Computed values

Crystal  Space group  Theory  Density [g/cm³]  Energy above competing phases [meV/atom]  Cohesive energy [eV/atom]
LaUO$_4$  Fddd  DFT-r2SCAN  8.56  16  7.20